Calculated properties

Crystal	Space group	System	Functional	Remark	Result
wurtzite InN	P63mc	La on In's site, neutral, 1e20 defects/cm³	r2SCAN + T-matrix and Boltzmann transport	this method missed its lab check	mean phonon-defect scattering rate (0.5 THz) 0.052 ns⁻¹; mean phonon-defect scattering rate (1 THz) 0.93 ns⁻¹; mean phonon-defect scattering rate (1.5 THz) 7.3 ns⁻¹; mean phonon-defect scattering rate (2 THz) 63 ns⁻¹; mean phonon-defect scattering rate (3 THz) 35 ns⁻¹; mean phonon-defect scattering rate (4 THz) 14 ns⁻¹
cubic In$_{2}$O$_{3}$	-	B substitutional on O (B$_\text{O}$), charge +5, B relaxed off the site, like an interstitial beside a vacancy, no free-carrier scattering, 1e20 defects/cm³	HSE06 (partly with r2SCAN force constants) + T-matrix and Boltzmann transport	the same calculation in r2SCAN missed its lab check on dopants that give free carriers; the defect's scattering is probably a little low	mean phonon-defect scattering rate (0.5 THz) 0.35 ns⁻¹; mean phonon-defect scattering rate (1 THz) 5.9 ns⁻¹; mean phonon-defect scattering rate (1.5 THz) 32 ns⁻¹; mean phonon-defect scattering rate (2 THz) 120 ns⁻¹; mean phonon-defect scattering rate (3 THz) 210 ns⁻¹; mean phonon-defect scattering rate (4 THz) 180 ns⁻¹
zinc-blende InP	F-43m	As on In's site, charge +1, 1 unpaired electron, no free-carrier scattering, 1e20 defects/cm³	HSE06 (partly with r2SCAN force constants) + T-matrix and Boltzmann transport	the same calculation in r2SCAN missed its lab check on dopants that give free carriers; the defect's scattering is probably a little low; leaves out scattering by the defect's spin or reorientation; from a small supercell, whose images affect the defect strongly	mean phonon-defect scattering rate (0.5 THz) 0.25 ns⁻¹; mean phonon-defect scattering rate (1 THz) 6.8 ns⁻¹; mean phonon-defect scattering rate (1.5 THz) 67 ns⁻¹; mean phonon-defect scattering rate (2 THz) 50 ns⁻¹; mean phonon-defect scattering rate (3 THz) 74 ns⁻¹
AlSb	F$\bar{4}$3m	S substitutional on Sb (S$_\text{Sb}$), charge +1, no free-carrier scattering, 1e20 defects/cm³	PBEsol (partly with r2SCAN force constants) + T-matrix and Boltzmann transport	the same calculation in r2SCAN missed its lab check on dopants that give free carriers; the defect's scattering is probably a little low	mean phonon-defect scattering rate (0.5 THz) 0.045 ns⁻¹; mean phonon-defect scattering rate (1 THz) 0.83 ns⁻¹; mean phonon-defect scattering rate (1.5 THz) 11 ns⁻¹; mean phonon-defect scattering rate (2 THz) 59 ns⁻¹; mean phonon-defect scattering rate (3 THz) 110 ns⁻¹